First-principles data

orthorhombic Mn5Ga3 (110) (Cmmm, No. 65)
functional: r²SCAN
surface energy: 1.44 J/m²

cubic Rb2LiGaF6 (Fm-3m, No. 225)
functional: r²SCAN
bulk modulus: 51 GPa